| crystal | symmetry | method | remark | heat of formation [eV atom⁻¹] |
|---|---|---|---|---|
| CuNiSeTe | R3m | MACE-MPA-0 (machine-learned potential) | - | -0.09 |
| In₂Bi₂As₃Br₃ | Cm, no. 8 | r2SCAN+D4 | doubtful: it includes the strain energy of another functional's geometry | -0.45 |
| Sn₃PbO₈ | Cmmm, no. 65 | PBEsol | - | -1.55 |
| LaY5Nb2O14 | C2/m | PBE | doubtful: it includes the strain energy of another functional's geometry | -3.37 |